Simulation summary

Ba7Pd4Au [Cm] by r2SCAN meta-GGA (remark: metallic, and in good metals electrons carry most of the heat) -> bulk over shear modulus 2.53, longitudinal sound speed 2.53 km/s, transverse sound speed 1.29 km/s, mean sound speed 1.44 km/s, Debye temperature 128 K, minimum lattice thermal conductivity 0.25 W/(m K)